DFT results

An O atom (bonded to 1 In, 1 Ga and 1 Zn; to 2 In, 1 Ga and 1 Zn without the defect; 1.90 Å from the defect) at an O vacancy (charge 0; the missing O was bonded to 1 In, 1 Ga and 2 Zn; nearest metals Zn at 2.1 Å, Ga at 2.2 Å, In at 2.3 Å, Zn at 2.4 Å and Zn at 3.0 Å) in amorphous InGaZnO4 of low density (4.75 g/cm³) was studied in r²SCAN (remark: such values missed their lab check; a learned potential made the glass), where its nuclear quadrupole coupling constant C_Q of ¹⁷O equals 5.01 MHz and its electric-field-gradient (EFG) asymmetry η equals 0.42.
An O atom (bonded to 3 In and 1 Ga; 3.15 Å from the defect) at an O vacancy (charge +2; the missing O was bonded to 1 In and 2 Ga; nearest metals Ga at 2.3 Å, Ga at 2.4 Å, In at 2.4 Å, Ga at 3.1 Å and Ga at 3.1 Å) in amorphous In-Ga-O with In:Ga = 2:1 was studied in HSE06 on r²SCAN geometries (remark: such values missed their lab check; a learned potential made the glass; the structure isn't a minimum in HSE06; includes a lasting rearrangement of the glass), where its nuclear quadrupole coupling constant C_Q of ¹⁷O equals 2.32 MHz.